Relaxed structures from a DFT study of the etch step (*Ge)2(*GeH)Ge(SH) + H2O(g) + H2O(g) → (*Ge)2Ge(OH)(SH) + *GeH2 + H2O(g) (H2O breaking the Ge-Ge dimer bond, with a second H2O as the proton's relay) on Ge(100)-(2×1), with one SH and one H on each dimer, and every SH on the same side of the row

They can include metastable forms and reference structures, such as a clean host or a free molecule. Learned potentials proposed many of the starting structures, and made any amorphous part.

A slab (Ge56H28O2S4), relaxed in r2SCAN+rVV10 with the first 32 atoms held:
90
Lattice="11.3135 0 0 0 11.3135 0 0 0 27.5" pbc="T T F"
H 3.677 0.849 6.008
H 9.332 0.846 6.002
H 4.809 1.98 6.006
H 10.468 1.982 6.001
H 0.847 3.673 6.001
H 6.505 3.678 6.008
H 1.982 4.81 6.002
H 7.637 4.81 6.006
H 3.674 6.501 6
H 9.333 6.506 6.008
H 4.812 7.637 6.001
H 10.465 7.64 6.005
H 0.85 9.334 6.009
H 6.503 9.33 6.001
H 1.98 10.467 6.006
H 7.641 10.466 6
Ge 2.828 0 6.938
Ge 8.485 0 6.938
Ge 0 2.828 6.938
Ge 5.657 2.828 6.938
Ge 2.828 5.657 6.938
Ge 8.485 5.657 6.938
Ge 0 8.485 6.938
Ge 5.657 8.485 6.938
Ge 1.414 1.414 8.353
Ge 7.071 1.414 8.353
Ge 4.243 4.243 8.353
Ge 9.899 4.243 8.353
Ge 1.414 7.071 8.353
Ge 7.071 7.071 8.353
Ge 4.243 9.899 8.353
Ge 9.899 9.899 8.353
Ge 11.292 0.027 9.759
Ge 8.507 2.808 9.758
Ge 2.801 2.85 9.758
Ge 0.021 5.634 9.759
Ge 5.64 5.678 9.76
Ge 2.85 8.466 9.758
Ge 8.465 8.501 9.76
Ge 5.676 11.292 9.758
Ge 4.234 1.412 11.083
Ge 7.08 4.246 11.09
Ge 9.899 7.065 11.091
Ge 1.416 9.907 11.084
Ge 4.247 7.073 11.247
Ge 7.071 9.895 11.247
Ge 9.901 1.421 11.256
Ge 1.406 4.237 11.255
Ge 5.656 2.822 12.435
Ge 0.005 8.49 12.44
Ge 8.513 5.63 12.472
Ge 2.835 11.308 12.462
Ge 8.478 0.005 12.698
Ge 11.303 2.836 12.735
Ge 2.821 5.664 12.692
Ge 5.659 8.486 12.712
Ge 1.489 1.335 14.012
Ge 6.985 1.492 13.989
Ge 4.327 4.181 13.976
Ge 7.169 6.997 13.99
Ge 1.337 7.151 13.986
Ge 9.967 9.824 13.987
Ge 4.171 9.974 14.02
Ge 9.832 4.314 14.078
Ge 3.373 2.312 15.24
Ge 6.199 5.13 15.244
Ge 5.14 0.526 15.27
Ge 7.941 3.329 15.277
Ge 10.826 6.192 15.29
Ge 9.044 7.949 15.262
Ge 2.314 8.987 15.266
Ge 0.537 10.758 15.251
H 5.509 0.19 16.723
H 8.184 2.871 16.72
H 11.292 5.932 16.724
H 2.658 8.621 16.717
O 10.785 3.306 17.217
H 10.629 2.354 17.318
H 0.434 3.391 17.314
H 3.358 4.139 17.279
S 5.582 5.72 17.345
H 6.173 6.932 17.288
S 8.507 8.611 17.344
S 0.023 0.043 17.363
S 2.807 2.914 17.355
H 10.433 10.364 17.541
H 9.541 4.619 17.719
O 8.922 5.373 17.72
H 8.801 7.391 17.855
H 8.058 5.028 17.98

A slab (Ge56H28O2S4), relaxed in r2SCAN+rVV10 with the first 32 atoms held:
90
Lattice="11.3135 0 0 0 11.3135 0 0 0 27.5" pbc="T T F"
H 3.677 0.849 6.008
H 9.332 0.846 6.002
H 4.809 1.98 6.006
H 10.468 1.982 6.001
H 0.847 3.673 6.001
H 6.505 3.678 6.008
H 1.982 4.81 6.002
H 7.637 4.81 6.006
H 3.674 6.501 6
H 9.333 6.506 6.008
H 4.812 7.637 6.001
H 10.465 7.64 6.005
H 0.85 9.334 6.009
H 6.503 9.33 6.001
H 1.98 10.467 6.006
H 7.641 10.466 6
Ge 2.828 0 6.938
Ge 8.485 0 6.938
Ge 0 2.828 6.938
Ge 5.657 2.828 6.938
Ge 2.828 5.657 6.938
Ge 8.485 5.657 6.938
Ge 0 8.485 6.938
Ge 5.657 8.485 6.938
Ge 1.414 1.414 8.353
Ge 7.071 1.414 8.353
Ge 4.243 4.243 8.353
Ge 9.899 4.243 8.353
Ge 1.414 7.071 8.353
Ge 7.071 7.071 8.353
Ge 4.243 9.899 8.353
Ge 9.899 9.899 8.353
Ge 11.291 0.027 9.759
Ge 8.506 2.809 9.76
Ge 2.8 2.851 9.758
Ge 0.018 5.638 9.76
Ge 5.641 5.677 9.761
Ge 2.852 8.464 9.758
Ge 8.465 8.5 9.761
Ge 5.679 11.29 9.758
Ge 4.236 1.413 11.079
Ge 7.082 4.25 11.095
Ge 9.896 7.065 11.098
Ge 1.415 9.904 11.081
Ge 4.248 7.071 11.25
Ge 9.9 1.421 11.255
Ge 1.405 4.241 11.253
Ge 7.071 9.892 11.25
Ge 5.653 2.826 12.436
Ge 0.005 8.491 12.443
Ge 8.507 5.638 12.485
Ge 2.836 11.306 12.453
Ge 8.484 0 12.699
Ge 11.299 2.843 12.729
Ge 2.818 5.666 12.695
Ge 5.665 8.476 12.718
Ge 1.479 1.332 13.994
Ge 6.996 1.498 13.982
Ge 4.315 4.177 13.981
Ge 7.166 6.994 14.018
Ge 1.33 7.15 13.992
Ge 9.963 9.815 13.995
Ge 4.164 9.962 14.01
Ge 9.831 4.318 14.083
Ge 5.161 0.503 15.25
Ge 3.388 2.271 15.216
Ge 0.534 10.761 15.245
Ge 7.938 3.333 15.283
Ge 6.181 5.124 15.257
Ge 10.818 6.196 15.303
Ge 9.04 7.956 15.291
Ge 2.31 8.989 15.266
H 5.497 0.184 16.716
H 8.191 2.856 16.718
H 11.298 5.916 16.727
H 2.665 8.633 16.716
H 10.591 2.338 17.314
S 5.585 5.808 17.318
S 8.55 8.699 17.333
S 2.922 2.923 17.36
O 10.763 3.292 17.355
S 11.26 11.303 17.363
H 1.052 0.741 17.544
H 0.402 3.347 17.517
H 4.806 4.73 17.551
H 9.469 4.634 17.74
O 8.875 5.4 17.66
H 3.319 1.777 17.942
H 7.997 5.113 17.942
H 8.693 7.464 17.867

A slab (Ge56H28O2S4), relaxed in r2SCAN+rVV10 with the first 32 atoms held:
90
Lattice="11.3135 0 0 0 11.3135 0 0 0 27.5" pbc="T T F"
H 3.677 0.849 6.008
H 9.332 0.846 6.002
H 4.809 1.98 6.006
H 10.468 1.982 6.001
H 0.847 3.673 6.001
H 6.505 3.678 6.008
H 1.982 4.81 6.002
H 7.637 4.81 6.006
H 3.674 6.501 6
H 9.333 6.506 6.008
H 4.812 7.637 6.001
H 10.465 7.64 6.005
H 0.85 9.334 6.009
H 6.503 9.33 6.001
H 1.98 10.467 6.006
H 7.641 10.466 6
Ge 2.828 0 6.938
Ge 8.485 0 6.938
Ge 0 2.828 6.938
Ge 5.657 2.828 6.938
Ge 2.828 5.657 6.938
Ge 8.485 5.657 6.938
Ge 0 8.485 6.938
Ge 5.657 8.485 6.938
Ge 1.414 1.414 8.353
Ge 7.071 1.414 8.353
Ge 4.243 4.243 8.353
Ge 9.899 4.243 8.353
Ge 1.414 7.071 8.353
Ge 7.071 7.071 8.353
Ge 4.243 9.899 8.353
Ge 9.899 9.899 8.353
Ge 11.288 0.022 9.76
Ge 8.503 2.808 9.759
Ge 2.809 2.851 9.761
Ge 0.024 5.635 9.755
Ge 5.636 5.675 9.763
Ge 2.85 8.461 9.756
Ge 8.462 8.511 9.76
Ge 5.679 11.294 9.756
Ge 4.249 1.415 11.088
Ge 7.067 4.237 11.097
Ge 9.902 7.071 11.078
Ge 1.413 9.896 11.081
Ge 9.893 1.417 11.254
Ge 1.416 4.245 11.251
Ge 4.24 7.068 11.253
Ge 7.07 9.907 11.253
Ge 8.497 5.654 12.443
Ge 0.009 8.474 12.448
Ge 2.835 11.303 12.438
Ge 5.665 2.813 12.474
Ge 8.475 0.012 12.723
Ge 11.305 2.839 12.703
Ge 2.826 5.657 12.719
Ge 5.647 8.496 12.701
Ge 1.493 1.341 13.969
Ge 4.32 4.16 14.011
Ge 9.822 4.329 14.01
Ge 7.153 7.008 13.971
Ge 1.334 7.145 14.02
Ge 9.976 9.818 13.986
Ge 4.171 9.99 14.007
Ge 6.987 1.489 14.059
Ge 6.198 5.149 15.241
Ge 0.552 10.768 15.225
Ge 5.124 0.511 15.313
Ge 3.341 2.289 15.263
Ge 7.974 3.365 15.292
Ge 10.785 6.185 15.28
Ge 9.011 7.964 15.256
Ge 2.323 9.003 15.264
H 5.456 0.071 16.741
H 8.409 3.028 16.725
H 11.142 5.821 16.729
H 2.666 8.664 16.722
H 10.332 0.682 17.118
S 5.542 5.97 17.236
S 2.594 2.963 17.281
S 8.426 8.675 17.303
H 1.757 1.908 17.428
S 0.078 11.212 17.389
H 7.52 7.693 17.489
O 5.836 2.671 17.664
H 5.207 4.735 17.675
H 5.026 2.416 18.123
H 6.455 2.993 18.344
H 7.3 5.003 18.767
O 7.475 4.216 19.305
H 8.423 4.211 19.46

A slab (Ge56H26OS4), relaxed in r2SCAN+rVV10 with the first 32 atoms held:
87
Lattice="11.3135 0 0 0 11.3135 0 0 0 27.5" pbc="T T F"
H 3.677 0.849 6.008
H 9.332 0.846 6.002
H 4.809 1.98 6.006
H 10.468 1.982 6.001
H 0.847 3.673 6.001
H 6.505 3.678 6.008
H 1.982 4.81 6.002
H 7.637 4.81 6.006
H 3.674 6.501 6
H 9.333 6.506 6.008
H 4.812 7.637 6.001
H 10.465 7.64 6.005
H 0.85 9.334 6.009
H 6.503 9.33 6.001
H 1.98 10.467 6.006
H 7.641 10.466 6
Ge 2.828 0 6.938
Ge 8.485 0 6.938
Ge 0 2.828 6.938
Ge 5.657 2.828 6.938
Ge 2.828 5.657 6.938
Ge 8.485 5.657 6.938
Ge 0 8.485 6.938
Ge 5.657 8.485 6.938
Ge 1.414 1.414 8.353
Ge 7.071 1.414 8.353
Ge 4.243 4.243 8.353
Ge 9.899 4.243 8.353
Ge 1.414 7.071 8.353
Ge 7.071 7.071 8.353
Ge 4.243 9.899 8.353
Ge 9.899 9.899 8.353
Ge 11.29 0.025 9.765
Ge 2.833 2.839 9.761
Ge 8.516 2.801 9.759
Ge 0.004 5.641 9.751
Ge 5.63 5.684 9.763
Ge 2.845 8.473 9.759
Ge 8.471 8.482 9.761
Ge 5.67 11.304 9.755
Ge 4.274 1.429 11.136
Ge 7.076 4.242 11.077
Ge 9.878 7.035 11.131
Ge 1.416 9.908 11.097
Ge 1.416 4.246 11.193
Ge 7.061 9.889 11.201
Ge 9.901 1.417 11.267
Ge 4.235 7.084 11.253
Ge 2.832 0.011 12.477
Ge 5.719 2.857 12.508
Ge 8.45 5.603 12.521
Ge 11.311 8.476 12.45
Ge 0.03 2.872 12.676
Ge 2.776 5.67 12.663
Ge 5.649 8.523 12.69
Ge 8.438 11.291 12.664
Ge 4.239 4.171 13.936
Ge 1.475 1.365 14.011
Ge 7.02 1.452 14.042
Ge 9.864 4.3 14.04
Ge 7.13 7.044 13.99
Ge 1.324 7.151 14.02
Ge 9.947 9.829 13.958
Ge 4.163 9.987 14.035
Ge 0.513 10.768 15.217
Ge 5.138 0.528 15.3
H 9.883 1.451 15.251
Ge 3.365 2.303 15.262
Ge 8.78 2.538 15.323
Ge 5.69 5.562 15.291
Ge 10.783 6.192 15.295
Ge 9.008 7.975 15.257
Ge 2.283 9.023 15.266
O 6.641 4.337 16.219
H 11.149 5.844 16.746
H 5.483 0.182 16.755
H 8.562 2.766 16.815
S 4.642 6.805 16.823
H 2.525 8.756 16.753
H 7.001 4.728 17.024
H 3.666 5.898 17.032
H 10.43 0.63 17.246
S 2.817 2.973 17.337
S 8.259 8.549 17.286
S 0.114 11.055 17.415
H 4.076 3.362 17.614
H 9.38 9.237 17.601

A slab (Ge56H26OS4), relaxed in r2SCAN+rVV10 with the first 32 atoms held:
87
Lattice="11.3135 0 0 0 11.3135 0 0 0 27.5" pbc="T T F"
H 3.677 0.849 6.008
H 9.332 0.846 6.002
H 4.809 1.98 6.006
H 10.468 1.982 6.001
H 0.847 3.673 6.001
H 6.505 3.678 6.008
H 1.982 4.81 6.002
H 7.637 4.81 6.006
H 3.674 6.501 6
H 9.333 6.506 6.008
H 4.812 7.637 6.001
H 10.465 7.64 6.005
H 0.85 9.334 6.009
H 6.503 9.33 6.001
H 1.98 10.467 6.006
H 7.641 10.466 6
Ge 2.828 0 6.938
Ge 8.485 0 6.938
Ge 0 2.828 6.938
Ge 5.657 2.828 6.938
Ge 2.828 5.657 6.938
Ge 8.485 5.657 6.938
Ge 0 8.485 6.938
Ge 5.657 8.485 6.938
Ge 1.414 1.414 8.353
Ge 7.071 1.414 8.353
Ge 4.243 4.243 8.353
Ge 9.899 4.243 8.353
Ge 1.414 7.071 8.353
Ge 7.071 7.071 8.353
Ge 4.243 9.899 8.353
Ge 9.899 9.899 8.353
Ge 11.288 0.025 9.765
Ge 2.834 2.84 9.761
Ge 8.512 2.802 9.76
Ge 0.006 5.64 9.751
Ge 5.63 5.683 9.764
Ge 2.846 8.47 9.757
Ge 8.473 8.481 9.761
Ge 5.67 11.307 9.753
Ge 4.277 1.432 11.136
Ge 7.071 4.239 11.083
Ge 9.879 7.033 11.131
Ge 1.414 9.903 11.091
Ge 1.418 4.246 11.195
Ge 7.063 9.894 11.196
Ge 9.898 1.418 11.266
Ge 4.234 7.082 11.253
Ge 2.834 0.006 12.462
Ge 5.713 2.858 12.524
Ge 8.453 5.599 12.52
Ge 11.312 8.473 12.45
Ge 0.029 2.872 12.672
Ge 2.78 5.667 12.67
Ge 5.646 8.534 12.679
Ge 8.435 11.293 12.666
Ge 1.484 1.362 13.987
Ge 4.243 4.18 13.961
Ge 9.865 4.295 14.044
Ge 1.323 7.147 14.021
Ge 7.136 7.064 13.969
Ge 9.954 9.835 13.956
Ge 4.163 9.994 14.028
Ge 7.017 1.449 14.054
H 9.89 1.436 15.229
Ge 9.017 7.975 15.247
Ge 0.526 10.774 15.207
Ge 5.124 0.535 15.309
Ge 3.343 2.311 15.269
Ge 8.791 2.528 15.325
Ge 5.722 5.579 15.286
Ge 10.784 6.187 15.298
Ge 2.287 9.02 15.258
O 6.753 4.381 16.16
H 2.55 8.758 16.743
H 5.465 0.167 16.76
H 8.597 2.742 16.824
H 11.143 5.846 16.752
S 4.557 6.653 16.869
H 6.995 4.707 17.035
H 5.451 7.65 17.019
H 10.627 0.809 17.256
S 2.631 2.944 17.299
S 8.261 8.553 17.279
S 0.153 11.08 17.408
H 3.667 3.776 17.519
H 9.32 9.343 17.566

A slab (Ge56H26OS4), relaxed in r2SCAN+rVV10 with the first 32 atoms held:
87
Lattice="11.3135 0 0 0 11.3135 0 0 0 27.5" pbc="T T F"
H 3.677 0.849 6.008
H 9.332 0.846 6.002
H 4.809 1.98 6.006
H 10.468 1.982 6.001
H 0.847 3.673 6.001
H 6.505 3.678 6.008
H 1.982 4.81 6.002
H 7.637 4.81 6.006
H 3.674 6.501 6
H 9.333 6.506 6.008
H 4.812 7.637 6.001
H 10.465 7.64 6.005
H 0.85 9.334 6.009
H 6.503 9.33 6.001
H 1.98 10.467 6.006
H 7.641 10.466 6
Ge 2.828 0 6.938
Ge 8.485 0 6.938
Ge 0 2.828 6.938
Ge 5.657 2.828 6.938
Ge 2.828 5.657 6.938
Ge 8.485 5.657 6.938
Ge 0 8.485 6.938
Ge 5.657 8.485 6.938
Ge 1.414 1.414 8.353
Ge 7.071 1.414 8.353
Ge 4.243 4.243 8.353
Ge 9.899 4.243 8.353
Ge 1.414 7.071 8.353
Ge 7.071 7.071 8.353
Ge 4.243 9.899 8.353
Ge 9.899 9.899 8.353
Ge 11.289 0.025 9.764
Ge 2.833 2.839 9.762
Ge 8.515 2.802 9.759
Ge 0.003 5.643 9.751
Ge 5.63 5.684 9.763
Ge 2.846 8.472 9.758
Ge 8.472 8.481 9.762
Ge 5.671 11.304 9.754
Ge 4.277 1.429 11.134
Ge 7.076 4.242 11.078
Ge 9.877 7.034 11.135
Ge 1.415 9.906 11.094
Ge 1.415 4.249 11.192
Ge 7.062 9.89 11.203
Ge 9.9 1.417 11.266
Ge 4.235 7.083 11.253
Ge 2.834 0.008 12.47
Ge 5.719 2.857 12.511
Ge 8.45 5.599 12.524
Ge 11.31 8.477 12.453
Ge 0.027 2.876 12.673
Ge 2.776 5.671 12.664
Ge 5.649 8.522 12.69
Ge 8.437 11.294 12.666
Ge 4.238 4.172 13.937
Ge 1.473 1.364 13.994
Ge 7.025 1.458 14.046
Ge 9.86 4.292 14.047
Ge 7.13 7.043 13.99
Ge 1.321 7.15 14.024
Ge 9.948 9.833 13.96
Ge 4.163 9.987 14.032
Ge 0.511 10.78 15.212
Ge 5.139 0.529 15.295
H 9.884 1.438 15.267
Ge 3.36 2.298 15.252
Ge 8.788 2.527 15.339
Ge 5.688 5.563 15.293
Ge 10.779 6.189 15.297
Ge 9.007 7.976 15.258
Ge 2.28 9.027 15.267
O 6.629 4.338 16.228
H 11.147 5.845 16.748
H 5.472 0.184 16.753
H 8.555 2.772 16.823
S 4.625 6.807 16.816
H 2.519 8.773 16.758
H 7.001 4.73 17.027
H 3.661 5.889 17.032
S 2.798 2.935 17.336
S 8.242 8.548 17.282
S 11.236 11.232 17.347
H 4.062 3.293 17.636
H 9.332 9.285 17.591
H 1.081 10.786 17.865

A slab (Ge56H26OS4), relaxed in r2SCAN+rVV10 with the first 32 atoms held:
87
Lattice="11.3135 0 0 0 11.3135 0 0 0 27.5" pbc="T T F"
H 3.677 0.849 6.008
H 9.332 0.846 6.002
H 4.809 1.98 6.006
H 10.468 1.982 6.001
H 0.847 3.673 6.001
H 6.505 3.678 6.008
H 1.982 4.81 6.002
H 7.637 4.81 6.006
H 3.674 6.501 6
H 9.333 6.506 6.008
H 4.812 7.637 6.001
H 10.465 7.64 6.005
H 0.85 9.334 6.009
H 6.503 9.33 6.001
H 1.98 10.467 6.006
H 7.641 10.466 6
Ge 2.828 0 6.938
Ge 8.485 0 6.938
Ge 0 2.828 6.938
Ge 5.657 2.828 6.938
Ge 2.828 5.657 6.938
Ge 8.485 5.657 6.938
Ge 0 8.485 6.938
Ge 5.657 8.485 6.938
Ge 1.414 1.414 8.353
Ge 7.071 1.414 8.353
Ge 4.243 4.243 8.353
Ge 9.899 4.243 8.353
Ge 1.414 7.071 8.353
Ge 7.071 7.071 8.353
Ge 4.243 9.899 8.353
Ge 9.899 9.899 8.353
Ge 11.289 0.025 9.764
Ge 2.833 2.84 9.761
Ge 8.513 2.802 9.76
Ge 0.005 5.641 9.752
Ge 5.631 5.683 9.763
Ge 2.845 8.47 9.757
Ge 8.473 8.48 9.76
Ge 5.669 11.308 9.753
Ge 4.277 1.434 11.137
Ge 7.072 4.241 11.082
Ge 9.879 7.033 11.132
Ge 1.414 9.904 11.091
Ge 1.416 4.246 11.194
Ge 7.065 9.895 11.194
Ge 9.899 1.417 11.266
Ge 4.233 7.081 11.252
Ge 2.834 0.007 12.464
Ge 5.715 2.86 12.522
Ge 8.452 5.598 12.523
Ge 11.312 8.474 12.45
Ge 0.028 2.871 12.675
Ge 2.778 5.667 12.667
Ge 5.647 8.533 12.674
Ge 8.437 11.292 12.664
Ge 1.482 1.361 13.992
Ge 7.02 1.451 14.049
Ge 4.241 4.179 13.96
Ge 9.865 4.296 14.048
Ge 1.324 7.148 14.02
Ge 7.132 7.063 13.97
Ge 9.953 9.834 13.957
Ge 4.166 9.992 14.025
H 9.887 1.437 15.236
Ge 9.015 7.974 15.248
Ge 0.525 10.771 15.209
Ge 5.13 0.532 15.302
Ge 3.348 2.306 15.267
Ge 8.786 2.528 15.328
Ge 5.716 5.579 15.285
Ge 10.786 6.189 15.298
Ge 2.29 9.02 15.258
O 6.76 4.392 16.159
H 2.555 8.759 16.742
H 5.471 0.169 16.754
H 8.578 2.738 16.824
H 11.15 5.854 16.751
S 4.557 6.637 16.882
H 6.978 4.719 17.04
H 5.421 7.662 17.009
H 10.569 0.756 17.253
S 2.682 2.942 17.31
S 8.263 8.547 17.283
S 0.148 11.073 17.41
H 3.785 3.679 17.545
H 9.329 9.329 17.569

A slab (Ge56H26OS4), relaxed in r2SCAN+rVV10 with the first 32 atoms held:
87
Lattice="11.3135 0 0 0 11.3135 0 0 0 27.5" pbc="T T F"
H 3.677 0.849 6.008
H 9.332 0.846 6.002
H 4.809 1.98 6.006
H 10.468 1.982 6.001
H 0.847 3.673 6.001
H 6.505 3.678 6.008
H 1.982 4.81 6.002
H 7.637 4.81 6.006
H 3.674 6.501 6
H 9.333 6.506 6.008
H 4.812 7.637 6.001
H 10.465 7.64 6.005
H 0.85 9.334 6.009
H 6.503 9.33 6.001
H 1.98 10.467 6.006
H 7.641 10.466 6
Ge 2.828 0 6.938
Ge 8.485 0 6.938
Ge 0 2.828 6.938
Ge 5.657 2.828 6.938
Ge 2.828 5.657 6.938
Ge 8.485 5.657 6.938
Ge 0 8.485 6.938
Ge 5.657 8.485 6.938
Ge 1.414 1.414 8.353
Ge 7.071 1.414 8.353
Ge 4.243 4.243 8.353
Ge 9.899 4.243 8.353
Ge 1.414 7.071 8.353
Ge 7.071 7.071 8.353
Ge 4.243 9.899 8.353
Ge 9.899 9.899 8.353
Ge 11.289 0.025 9.764
Ge 2.833 2.838 9.76
Ge 8.517 2.799 9.759
Ge 0.004 5.643 9.754
Ge 5.63 5.684 9.761
Ge 2.845 8.473 9.759
Ge 8.472 8.482 9.76
Ge 5.67 11.305 9.756
Ge 4.273 1.429 11.136
Ge 7.076 4.242 11.072
Ge 9.88 7.041 11.135
Ge 1.414 9.908 11.096
Ge 1.416 4.244 11.192
Ge 7.064 9.889 11.201
Ge 9.9 1.413 11.268
Ge 4.236 7.083 11.251
Ge 2.833 0.007 12.475
Ge 5.718 2.859 12.505
Ge 8.448 5.605 12.515
Ge 11.31 8.483 12.461
Ge 0.029 2.87 12.673
Ge 2.778 5.669 12.659
Ge 5.651 8.523 12.687
Ge 8.436 11.289 12.671
Ge 4.244 4.176 13.936
Ge 1.472 1.357 14.004
Ge 7.023 1.464 14.04
Ge 9.853 4.291 14.03
Ge 7.127 7.042 13.991
Ge 1.339 7.158 14.016
Ge 9.955 9.841 13.982
Ge 4.161 9.981 14.033
H 9.886 1.443 15.216
Ge 3.359 2.307 15.249
Ge 9.038 7.942 15.243
Ge 0.514 10.788 15.249
Ge 5.134 0.534 15.285
Ge 8.794 2.525 15.323
Ge 5.695 5.559 15.3
Ge 10.805 6.169 15.274
Ge 2.279 9.032 15.274
O 6.649 4.337 16.223
H 5.477 0.189 16.744
H 11.149 5.837 16.735
H 8.577 2.759 16.811
S 4.643 6.794 16.836
H 2.536 8.749 16.755
H 7.012 4.73 17.026
H 3.644 5.905 17.013
H 7.583 9.215 17.173
S 2.771 2.961 17.319
S 0.059 0.008 17.38
S 8.563 8.325 17.416
H 10.507 10.296 17.537
H 4.035 3.276 17.659

A slab (Ge56H26OS4), relaxed in r2SCAN+rVV10 with the first 32 atoms held:
87
Lattice="11.3135 0 0 0 11.3135 0 0 0 27.5" pbc="T T F"
H 3.677 0.849 6.008
H 9.332 0.846 6.002
H 4.809 1.98 6.006
H 10.468 1.982 6.001
H 0.847 3.673 6.001
H 6.505 3.678 6.008
H 1.982 4.81 6.002
H 7.637 4.81 6.006
H 3.674 6.502 6
H 9.333 6.506 6.008
H 4.812 7.638 6.001
H 10.465 7.64 6.005
H 0.85 9.334 6.009
H 6.503 9.33 6.001
H 1.98 10.467 6.006
H 7.641 10.466 6
Ge 2.828 0 6.938
Ge 8.485 0 6.938
Ge 0 2.828 6.938
Ge 5.657 2.828 6.938
Ge 2.828 5.657 6.938
Ge 8.485 5.657 6.938
Ge 0 8.485 6.938
Ge 5.657 8.485 6.938
Ge 1.414 1.414 8.353
Ge 7.071 1.414 8.353
Ge 4.243 4.243 8.353
Ge 9.899 4.243 8.353
Ge 1.414 7.071 8.353
Ge 7.071 7.071 8.353
Ge 4.243 9.899 8.353
Ge 9.899 9.899 8.353
Ge 11.288 0.024 9.764
Ge 2.833 2.841 9.761
Ge 8.512 2.799 9.759
Ge 0.01 5.642 9.754
Ge 5.63 5.684 9.762
Ge 2.842 8.468 9.758
Ge 8.474 8.481 9.761
Ge 5.67 11.311 9.752
Ge 4.279 1.437 11.135
Ge 7.072 4.239 11.076
Ge 9.885 7.038 11.133
Ge 1.409 9.901 11.093
Ge 1.423 4.249 11.201
Ge 7.065 9.897 11.191
Ge 9.896 1.413 11.265
Ge 4.23 7.078 11.252
Ge 2.836 0.004 12.454
Ge 5.714 2.865 12.522
Ge 8.457 5.597 12.508
Ge 11.307 8.481 12.467
Ge 0.02 2.876 12.666
Ge 2.79 5.663 12.685
Ge 5.643 8.536 12.663
Ge 8.437 11.286 12.67
Ge 7.14 7.073 13.938
Ge 1.481 1.365 13.965
Ge 7.021 1.455 14.042
Ge 4.268 4.184 13.987
Ge 9.854 4.289 14.042
Ge 1.328 7.15 14.027
Ge 9.95 9.841 13.99
Ge 4.163 9.99 14.021
H 9.878 1.429 15.238
Ge 9.019 7.952 15.246
Ge 0.536 10.799 15.213
Ge 5.128 0.531 15.291
Ge 3.344 2.304 15.256
Ge 8.79 2.522 15.33
Ge 5.752 5.619 15.291
Ge 10.787 6.173 15.289
Ge 2.288 9.03 15.264
O 6.97 4.655 16.211
H 5.47 0.166 16.744
H 11.13 5.843 16.748
H 8.557 2.745 16.817
S 4.532 6.684 16.832
H 2.546 8.78 16.753
H 6.581 4.298 17.018
H 5.459 7.643 17.037
S 0.113 0.094 17.345
S 2.804 3.078 17.287
S 8.404 8.54 17.331
H 2.154 1.953 17.654
H 8.099 7.274 17.677
H 0.262 10.166 17.84

A slab (Ge56H26OS4), relaxed in r2SCAN+rVV10 with the first 32 atoms held:
87
Lattice="11.3135 0 0 0 11.3135 0 0 0 27.5" pbc="T T F"
H 3.677 0.849 6.008
H 9.332 0.846 6.002
H 4.809 1.98 6.006
H 10.468 1.982 6.001
H 0.847 3.673 6.001
H 6.505 3.678 6.008
H 1.982 4.81 6.002
H 7.637 4.81 6.006
H 3.674 6.501 6
H 9.333 6.506 6.008
H 4.812 7.637 6.001
H 10.465 7.64 6.005
H 0.85 9.334 6.009
H 6.503 9.33 6.001
H 1.98 10.467 6.006
H 7.641 10.466 6
Ge 2.828 0 6.938
Ge 8.485 0 6.938
Ge 0 2.828 6.938
Ge 5.657 2.828 6.938
Ge 2.828 5.657 6.938
Ge 8.485 5.657 6.938
Ge 0 8.485 6.938
Ge 5.657 8.485 6.938
Ge 1.414 1.414 8.353
Ge 7.071 1.414 8.353
Ge 4.243 4.243 8.353
Ge 9.899 4.243 8.353
Ge 1.414 7.071 8.353
Ge 7.071 7.071 8.353
Ge 4.243 9.899 8.353
Ge 9.899 9.899 8.353
Ge 11.288 0.025 9.764
Ge 2.833 2.841 9.76
Ge 8.511 2.801 9.76
Ge 0.006 5.644 9.753
Ge 5.63 5.683 9.764
Ge 2.844 8.468 9.757
Ge 8.474 8.48 9.761
Ge 5.673 11.308 9.751
Ge 4.28 1.435 11.131
Ge 7.074 4.242 11.082
Ge 9.881 7.037 11.136
Ge 1.41 9.899 11.091
Ge 1.42 4.25 11.195
Ge 7.067 9.896 11.194
Ge 9.896 1.414 11.266
Ge 4.231 7.079 11.253
Ge 2.84 0.002 12.45
Ge 5.715 2.861 12.52
Ge 8.454 5.6 12.523
Ge 11.307 8.479 12.463
Ge 0.021 2.878 12.664
Ge 2.78 5.668 12.679
Ge 5.646 8.535 12.668
Ge 8.442 11.285 12.673
Ge 1.479 1.361 13.956
Ge 7.018 1.449 14.044
Ge 4.252 4.179 13.97
Ge 7.134 7.073 13.96
Ge 1.32 7.15 14.028
Ge 9.951 9.83 13.99
Ge 4.166 9.99 14.021
Ge 9.864 4.296 14.05
H 9.876 1.425 15.232
Ge 3.338 2.297 15.247
Ge 0.539 10.79 15.208
Ge 5.127 0.529 15.299
Ge 8.786 2.526 15.325
Ge 5.734 5.598 15.286
Ge 10.779 6.187 15.306
Ge 9.003 7.968 15.269
Ge 2.293 9.027 15.259
O 6.941 4.578 16.161
H 2.551 8.765 16.744
H 5.464 0.173 16.753
H 8.571 2.725 16.822
H 11.142 5.848 16.759
S 4.654 6.755 16.871
H 6.6 4.304 17.02
H 3.652 5.864 17.007
H 10.51 0.698 17.252
S 2.764 3.052 17.281
S 8.371 8.653 17.307
S 0.233 11.166 17.408
H 7.601 7.573 17.538
H 1.968 1.996 17.565
